Computed values

monoclinic HfO2 (space group P21/c), As on O's site, on the O site with 3 Hf neighbours at a mean 2.08 Å, net spin 1 μB at charge +2 and 0 μB at charge +1, in a metastable form at charge +1 by r²SCAN (remark: it has rearranged away from the named sites; one charge is never the lowest (negative U); the host also self-traps holes; such values missed their lab check) -> emission width at 0 K (hole capture at charge +1) 0.48 eV
gaseous CoBr3⁻, quartet, anion of: cobalt tribromide by ωB97X-D3(BJ) -> harmonic wavenumber (mode 1 of 6 in ascending order) 59 cm-1, harmonic wavenumber (mode 2 of 6 in ascending order) 60 cm-1, harmonic wavenumber (mode 3 of 6 in ascending order) 90 cm-1, harmonic wavenumber (mode 4 of 6 in ascending order) 186 cm-1, harmonic wavenumber (mode 5 of 6 in ascending order) 296 cm-1, harmonic wavenumber (mode 6 of 6 in ascending order) 296 cm-1
gas-phase reaction SbH2(OEt) → SbH + EtOH by r²SCAN-D4//PBE0-D3(BJ) (remark: not checked against measurements) -> reaction enthalpy at 298 K 97.4 kJ/mol
a-SiO$_{2}$ with 4.1 surface OH sites per nm², band of the C-H stretch of CH2 bonded to C and N (the lower in wavenumber of 2 such; one mode per cell) at the reacting site after the step O-H* + Hf(NEtMe)4 → O-Hf(NEtMe)3* + HNEtMe, 1.5 nm² cell by r²SCAN+rVV10 (remark: one small patch, and a learned potential made the glass; the product may have lower forms) -> mean length of the stretching bonds 1.103 Å, Cartesian force constant between the bond's two atoms (along the bond) 26.9 eV/Å²